Simulation summary

Sr2TaVO6 (space group I4/m)
functional: r2SCAN+U
magnetic moment: 0.00 Bohr magnetons per atom

TaVC2 (space group P63/mmc)
functional: DFT-r2SCAN
magnetic moment: 0.00 Bohr magnetons per atom

orthorhombic Mn3PdB4 (space group Pmmn, #59)
functional: DFT-r2SCAN
max. atomic moment: 2.45 Bohr magnetons
saturation magnetisation μ_0M_s: 1.13 T
abs(P(EF)): 5 %
FM stabilisation energy against the most favourable competing order: 5 meV per magnetic atom

NaAgF4 (space group I4/mcm)
functional: DFT-PBEsol
volumetric mass density: 4.24 g cm⁻³
experimental value: density 4.23 g/cm³ (KBrF4 type, powder, X-ray density)

Ba2PtSn (space group Cmcm)
functional: DFT-HSE06
magnetic moment: 0.00 Bohr magnetons per atom

tetragonal Co2O(PO4) (space group I4_1/amd, #141)
functional: r2SCAN+U
ΔEf: -1.81 eV per atom

Sc2FeCo3 (space group R-3m)
functional: DFT-PBE
mean atomic volume: 13.8 Å^3/atom

orthorhombic CsCaBi (space group Cmcm, #63)
functional: DFT-HSE06
calculated band gap: 1.72 eV